Simulation summary

| compound | space group | method | result | measured |
|---|---|---|---|---|
| Zn3As2O8 | No. 2 | HSE06+BSE | reflectance at 589 nm 9.663 %; refractive index at 589 nm 1.902 | - |
| CaSb | No. 194 | r2SCAN+D4 | reflectance at 589 nm 19.30 %; refractive index at 193 nm 1.713; extinction coefficient at 193 nm 1.924 | - |
| hexagonal graphite (carbon) | - | r2SCAN+rVV10 | reflectance at 589 nm 27.07 %; refractive index at 589 nm 2.537; extinction coefficient at 589 nm 1.185; refractive index at 193 nm 0.828 | refractive index 2.5 (graphite, at 589 nm) |
| Be4SO3 | No. 74 | HSE06+BSE | reflectance at 589 nm 10.43 %; refractive index at 589 nm 1.954 | - |
| FeAl6 | Cmcm | r2SCAN meta-GGA | reflectance at 589 nm 60.96 %; refractive index at 589 nm 4.609; extinction coefficient at 589 nm 3.970; refractive index at 193 nm 0.598; extinction coefficient at 193 nm 2.667 | - |
| CaIr2In2 | No. 69 | DFT (PBEsol) | reflectance at 589 nm 56.38 %; refractive index at 589 nm 2.575; extinction coefficient at 589 nm 3.291; refractive index at 193 nm 1.396; extinction coefficient at 193 nm 1.891 | - |
| MgCdTe2 | No. 123 | r2SCAN meta-GGA | reflectance at 589 nm 33.11 %; refractive index at 589 nm 3.674; extinction coefficient at 589 nm 0.350 | - |
| ZrTi5Fe4Cu2 | No. 139 | r2SCAN meta-GGA | reflectance at 589 nm 52.89 %; refractive index at 589 nm 3.952; extinction coefficient at 589 nm 3.006; refractive index at 193 nm 0.885; extinction coefficient at 193 nm 2.447 | - |